Calculated properties

| crystal | space group | theory | energy of formation [eV/atom] |
|---|---|---|---|
| C8H4N2 | No. 14 | r²SCAN+D3(BJ) | 0.11 |